Simulation summary

r2SCAN+rVV10 predicts that ordered ZnSnSb0.5As1.5 in C2, no. 5 has a rms displacement along one axis at 298 K (Zn) of 0.115 Å, a rms displacement along one axis at 298 K (Sn) of 0.100 Å, a rms displacement along one axis at 298 K (Sb) of 0.100 Å and a rms displacement along one axis at 298 K (As) of 0.098 Å.

r2SCAN+rVV10 gives SnZnCuAgTe4 in I-4, no. 82 a rms displacement along one axis at 298 K (Ag) of 0.162 Å, a rms displacement along one axis at 298 K (Cu) of 0.140 Å, a rms displacement along one axis at 298 K (Zn) of 0.133 Å, a rms displacement along one axis at 298 K (Sn) of 0.113 Å and a rms displacement along one axis at 298 K (Te) of 0.118 Å.

r2SCAN+rVV10 predicts that As2Se2S in C2/m, no. 12 has a rms displacement along one axis at 298 K (As) of 0.130 Å, a rms displacement along one axis at 298 K (Se) of 0.122 Å and a rms displacement along one axis at 298 K (S) of 0.111 Å.

r2SCAN+rVV10 predicts that CuPt-ordered InGaAs2 in R3m has a rms displacement along one axis at 298 K (In) of 0.113 Å, a rms displacement along one axis at 298 K (Ga) of 0.104 Å and a rms displacement along one axis at 298 K (As) of 0.101 Å.

r²SCAN predicts that BaAlSi5O2N7 in P1 has a rms displacement along one axis at 298 K (Ba) of 0.113 Å, a rms displacement along one axis at 298 K (Al) of 0.059 Å, a rms displacement along one axis at 298 K (Si) of 0.055 Å, a rms displacement along one axis at 298 K (O) of 0.083 Å and a rms displacement along one axis at 298 K (N) of 0.072 Å.

r2SCAN+rVV10 predicts that ZnAgTe2 in I-42d, no. 122 has a rms displacement along one axis at 298 K (Ag) of 0.168 Å, a rms displacement along one axis at 298 K (Zn) of 0.168 Å and a rms displacement along one axis at 298 K (Te) of 0.152 Å.

r²SCAN predicts that InBaIO6 in P312, no. 149 has a rms displacement along one axis at 298 K (Ba) of 0.096 Å, a rms displacement along one axis at 298 K (In) of 0.084 Å, a rms displacement along one axis at 298 K (I) of 0.074 Å and a rms displacement along one axis at 298 K (O) of 0.104 Å.

r2SCAN+rVV10 predicts that Cd3Se2S in Cc, no. 9 has a rms displacement along one axis at 298 K (Cd) of 0.145 Å, a rms displacement along one axis at 298 K (Se) of 0.128 Å and a rms displacement along one axis at 298 K (S) of 0.124 Å.